Calculated properties

Q: What does r2SCAN+rVV10 give for a surface N atom (bonded to H and Si, and to O of the adsorbate; donating an H bond to O; 1.3 Å below the adsorbate-free surface's top heavy atom) beside adsorbed atomic O on β-Si$_{3}$N$_{4}$(0001) (6.0 OH/nm², 6.0 NH/nm²) (adsorbed at an areal density of 0.67/nm²) (remark: the surface is metastable, as it has a lower form; a bond of the surface opens)?
A: The N–H bond length is 1.01 Å, the N–Si bond length is 1.72 Å, the surface–adsorbate N–O bond length is 1.44 Å and the donated H-bond length (H···O) is 2.13 Å.

Task: estimate the r2SCAN+rVV10 result for an N atom (in a molecule with no bond to the surface; bonded to H and 2 Si) of intact adsorbed SiMe3(NHSiMe3) on pristine MgO(100) (adsorbed at an areal density of 0.71/nm²).
Answer: N–H bond length 1.01 Å, N–Si bond length 1.74 Å and Δz above the uppermost heavy atom of the adsorbate-free surface 4.8 Å